DFT results

* anti-CdCl2-type Cs2O [R-3m], (11-20) surface, 6.2 Å film: PBEsol calculated band gap 0.85 eV; vs experiment: bulk Cs2O (R-3m): band gap = 2.0 eV (approximate)